First-principles data

We ran rev-vdW-DF2//r2SCAN+rVV10 on the reaction O(surface) + F2(g) → 2 F(surface) + 1/2 O2(g) on initially clean monoclinic HfO2(-111) with 10.7 × 10¹⁴ O atoms per cm² replaced, each by 2 F atoms (1.31 nm² surface cell) (remark: not checked against measurements; a rebuilt layer, which a real surface needn't reach) and found that its average reaction energy from zero to this coverage is -4.44 eV.
We ran rev-vdW-DF2//r2SCAN+rVV10 on the reaction HCl(g) → Cl(surface) + 1/2 H2(g) on initially bare Al(110), after adsorbing 13.3 Cl per nm² (0.90 nm² cell) (remark: r2SCAN+rVV10 missed its lab check; a rebuilt layer, which a real surface needn't reach) and found that its average reaction energy from zero to this coverage is -1.38 eV.
When the reaction 1/2 H2(g) → H(surface) on silicon (100) surface, initially bare with p(2×2) buckled dimers, with 1.7 × 10¹⁴ H atoms/cm² adsorbed (1.18 nm² surface cell) is calculated with RPBE//r2SCAN+rVV10 (remark: r2SCAN+rVV10 missed its lab check on metals), the average reaction energy from zero to this coverage is -0.84 eV.
We ran RPBE//r2SCAN+rVV10 on the reaction NH3(g) → N(surface) + 3/2 H2(g) on N/Cu(110) with 16.7 N atoms nm⁻² adsorbed on the originally clean surface (0.72 nm² surface cell) (remark: r2SCAN+rVV10 missed its lab check; a rebuilt layer, which a real surface needn't reach; the slab may be too thin) and found that its average reaction energy from zero to this coverage is 2.14 eV.
When the reaction HF(g) → HF(surface, split or whole) on restructured a-SiO2 with F after adsorption of 5.5 HF molecules per nm² (1.45 nm² surface cell) is calculated with HSE06//r2SCAN+rVV10 (remark: not checked against measurements; a rebuilt layer, which a real surface needn't reach; one patch of a glass that a learned potential made), the average reaction energy from zero to this coverage is -0.62 eV and the mean energy of reaction for raising the coverage from 4.1 per nm² to this value is -0.72 eV.
We ran (RPA+rSE)@PBEsol//r2SCAN+rVV10 on the reaction NH2(surface) + HBr(g) → Br(surface) + NH3(g) on AlN(0001), with NH2 on three in four of the top Al atoms and NH3 on the rest, after replacing 3.0 NH2 per nm² by Br (1.00 nm² cell) (remark: not checked against measurements; a rebuilt layer, which a real surface needn't reach; the polar slab has an unscreened field) and found that its average reaction energy from zero to this coverage is -0.83 eV.
When the reaction HCl(g) → Cl(surface) + 1/2 H2(g) on Cl/β-Si3N4(10-10) (4.5 adatoms per nm² on the initially bare surface) (1.32 nm² surface cell) is calculated with HSE06//r2SCAN+rVV10 (remark: not checked against measurements; a rebuilt layer, which a real surface needn't reach), the average reaction energy from zero to this coverage is -1.53 eV.
We ran rev-vdW-DF2//r2SCAN+rVV10 on the reaction 1/2 Br2(g) → Br(surface) on initially bare Mo(110), after adsorbing 10.7 Br per nm² (0.84 nm² cell) (remark: r2SCAN+rVV10 missed its lab check) and found that its average reaction energy from zero to this coverage is -2.01 eV and its mean energy of reaction for raising the coverage from 7.2 per nm² to this value is -0.78 eV.